HSE06 predicts that a neutral missing cesium atom in CsO6Te2 (Fd-3m) (supercell size: 36 atoms, reference: pure elements) (remark: doubtful: it includes the strain energy of another functional's geometry) has a defect formation energy of 3.50 eV.
HSE06 predicts that GeHfO8Si2 (Cmm2) has a calculated widest gap near the Fermi level of 4.703 eV and a calculated gap between filled and empty levels of 4.703 eV.